MACE-MPA-0 (machine-learned potential) run on Mg3Co4Ga (P4/mmm) finished: C44 = 79.77 GPa, Hill-averaged Poisson ratio = 0.310, polycrystalline longitudinal sound velocity = 5.181 km/s, transverse sound velocity vt of the polycrystalline aggregate = 2.719 km/s, elastic-constant Debye temperature TD = 379.8 K
DFT-r2SCAN run on HgCd3Se2Te2 (P3m1) finished: C44 = 11.67 GPa, Hill-averaged Poisson ratio = 0.361, polycrystalline longitudinal sound velocity = 3.214 km/s, transverse sound velocity vt of the polycrystalline aggregate = 1.501 km/s, elastic-constant Debye temperature TD = 158.3 K
MACE-MPA-0 (machine-learned potential) run on Nb3Al2Mo4 (P-3m1) finished: C44 = 50.47 GPa, Hill-averaged Poisson ratio = 0.367, polycrystalline longitudinal sound velocity = 5.783 km/s, transverse sound velocity vt of the polycrystalline aggregate = 2.649 km/s, elastic-constant Debye temperature TD = 350.3 K
DFT-r2SCAN run on Mn2STe (I-42d) (remark: not the ground state) finished: C44 = 21.85 GPa, largest local magnetic moment (spin contribution) = 4.485 μB, Hill-averaged Poisson ratio = 0.372, polycrystalline longitudinal sound velocity = 4.193 km/s, transverse sound velocity vt of the polycrystalline aggregate = 1.896 km/s, elastic-constant Debye temperature TD = 212.2 K